At the rev-vdW-DF2 level, tetragonal ordered AuCl0.5I0.5 (space group P4mm, tetragonal) shows a volume per atom of 26.1 A^3/atom.

According to vdW-DF-cx, tetragonal Pb2ZrSnO6 (lead zirconium tin oxide) (space group I4mm, tetragonal) (in the Pb2ZrTiO6 lattice) has a harmonic average of the effective mass of holes over crystal directions of 0.544 m_e.

According to DFT-PBEsol, tetragonal LaTeF (space group P4/nmm, tetragonal) has a softest optical mode frequency at q = 0 (negative if unstable) of 72.48 cm-1.

According to DFT (LDA), rhombohedral ordered Sc0.5In0.5N (space group R-3m, rhombohedral) has a bulk modulus K of 210 GPa.